PbCdTe2 (R-3m), Br substituting for Te, 1 in 14 by PBE+rVV10L (remark: doubtful: it includes the strain energy of another functional's geometry) => substitution energy -1.0 eV
ilmenite-type O3TiZn (R-3, rhombohedral) by DFT (PBEsol) => volume 10 Å³ per atom
BaTiSi3O9 (P-6c2), neutral Ti interstitial, 28-atom cell by DFT (r2SCAN) => net spin moment of the cell 4 μB, largest spin moment on one atom 2.102 μB
(110) AuIn4 surface (Ccce, orthorhombic), 11.3 Å thick layer by DFT (r2SCAN) => surface energy 0.5 J/m²
BiSSbTe2 (R3m, rhombohedral), two-dimensional crystal, thickness of 2 layers by revPBE+D3 => cleavage energy 0.5 J/m²
Mg3N4Sr3 (P2/m, monoclinic), neutral V_Mg center (10-fold site), 30-atom host supercell by DFT (PBE) => mean outward shift of the defect site's first shell of neighbours 0.295 Å, largest shift of a host atom 0.296 Å
alpha-Co (P63/mmc, hexagonal) by DFT (PBEsol) (remark: doubtful) => density of states within about 0.4 eV of the Fermi level 0.912 states/eV per atom
AlO3Y (R-3c, rhombohedral), Zn_Al center, 1 out of 8 by DFT (LDA) (remark: doubtful: it includes the strain energy of another functional's geometry) => substitution energy 6.9 eV